At the r2SCAN meta-GGA level, RbLiZnS2 (C2/c) shows a static εr of 9.
At the PET-MAD-S 1.6 (machine-learned potential) level, Cu3AsS4 (P-43m) (+2% biaxial strain in the (111) plane) (remark: without LO-TO splitting) shows a highest phonon wavenumber at q = 0 (without LO–TO splitting) of 311 cm-1.
According to rigid-ion Morse (force field), ZnMg4O5 (I4/m) has a cell volume per atom of 9 Å^3/atom.
According to HSE06 hybrid DFT, Ga5AlN6 (C222) has a calculated band gap of 3.4 eV.
According to DFT (PBEsol), K2InBr5 (C2) has a VRH shear modulus G of 2.80 GPa, a modulus of elasticity (Hill average) of 7.50 GPa, a νH of 0.338, an isotropic aggregate VP of 1.907 km/s and a shear sound speed (polycrystalline) of 0.944 km/s.
At the r2SCAN0 level, ZnMg3Cd2O6 (P1) shows a calculated band gap of 3.8 eV.
At the HISS level, SnInO3 (P-31m) shows a calculated band gap of 3.0 eV.
According to PBEsol+DMFT, gamma′-Co4N (+2% uniaxial strain along [111], other dimensions held) has a largest paramagnetic-state d-shell local moment at long times of 1.747 Bohr magnetons and a maximum instantaneous local moment of a d shell of 1.928 Bohr magnetons.
At the SCAN+rVV10 level, In3ZnAsSe4 (P1) shows a cell volume per atom of 27 Å^3/atom.
At the HSE03 level, Zn3Ni2Zr (P6/mmm) shows a near-Fermi-level density of states (DOS, window half-width ≈ 0.2 eV) of 0.519 states/eV per atom.
At the HSE06 hybrid DFT level, YIn3GaN5 (R3m) shows a calculated Eg (direct) of 1.233 eV.
According to HSE06 hybrid DFT, TiGeO4 (P21/c) has a calculated Eg (direct) of 3.206 eV.
According to rev-vdW-DF2, Ni4Sr3BaSi4 (I4mm) has a cell volume per atom of 24 Å^3/atom.
At the DFT-LDA level, Ni3AgCu2O6 (C2/m) (remark: doubtful: it includes the strain energy of another functional's geometry) shows an alloy formation enthalpy from the C2/m parent compounds CuNiO2 and AgNiO2 of 41.97 meV/atom.
According to r2SCAN meta-GGA, α-GeTe (R3m) (at 0.5 GPa) has a calculated band gap of 0.6 eV. When GeTe (R3m) at ambient pressure is measured, the optical gap is 0.8 eV (crystalline, approximate absorption edge, probably Burstein-shifted above the true gap).
At the OFR2 level, Sb2O2S (Pnnm) shows a calculated band gap of 0.4 eV.
According to r2SCAN meta-GGA, Sn4Sr3BaO12 (P4/mmm) has a harmonic mean of the directional hole effective masses of 1.214 m0.
According to HISS, Hg2CdMgS4 (I-42m) has a lowest optical phonon frequency at Γ (imaginary shown as negative) of 34.85 cm-1.
According to r2SCAN+D3(BJ)-ATM, BeRb2Cs2AsP (R3m) (+1.5% biaxial strain in the (0001) plane) has a lowest optical phonon frequency at Γ (imaginary shown as negative) of 30.22 cm-1, an average high-frequency dielectric constant of 4.354 and a mean long-wavelength refractive index of 2.087.
According to DFT (PBEsol), VGeO4 (I-4) (-3% uniaxial strain along [001]) has a cell volume per atom of 18 Å^3/atom.
At the HSE06 hybrid DFT level, MgBe2SeS2 (Cc) shows a calculated band gap of 3.8 eV.
At the DFT (PBEsol) level, Al2YSc2N5 (R3m) (+3% biaxial strain in the (0001) plane) (remark: without LO-TO splitting) shows a highest phonon wavenumber at q = 0 (without LO–TO splitting) of 659 cm-1.
According to r2SCAN meta-GGA, W3MoO12 (Cm) (remark: doubtful: the cell and its end members may not have kept one structure) has an alloy formation enthalpy from the P-421m parent compounds WO3 and MoO3 of 1.893 meV/atom.
According to DFT (PBEsol), Li2Na2SSe (P4mm) has a mean long-wavelength refractive index of 2.068 and a birefringence (ne − no) of -0.028.
According to r2SCAN meta-GGA, PbTl2HgCl4 (C2/m) (-1% biaxial strain in the (100) plane) has a lowest optical phonon frequency at Γ (imaginary shown as negative) of 20.31 cm-1, an average high-frequency dielectric constant of 4.669 and a mean long-wavelength refractive index of 2.161.
According to vdW-DF2, BiRbTe2 (R-3m) has a heat of formation of -0.7 eV atom⁻¹.
According to SevenNet-l3i5 (machine-learned potential), Y2Mn4Sn3Si (Amm2) (remark: not the ground state) has a shear sound speed (polycrystalline) of 2.091 km/s and a θD from the mean sound velocity of 261.5 K.
At the DFT-LDA level, Ni3Ba (R-3m) (+1% uniaxial strain along [0001]) shows a cell volume per atom of 18 Å^3/atom.
According to SevenNet-l3i5 (machine-learned potential), In2Si (I4/mcm) (remark: doubtful: it relaxed to a cell whose proportions differ from the given one's by over 8%; without LO-TO splitting) has a highest phonon wavenumber at q = 0 (without LO–TO splitting) of 138 cm-1.
According to DFT (PBEsol), scheelite-type VScO4 (I4_1/a) (+0.75% biaxial strain in the (001) plane) has a static εr of 24.
At the WC level, AlAuLa (P-62m) (remark: doubtful: it includes the strain energy of another functional's geometry) shows a heat of formation of -0.7 eV atom⁻¹.
At the HISS+SOC level, SrLiSb (P-6m2) shows an effective mass of electrons of 0.54 m0.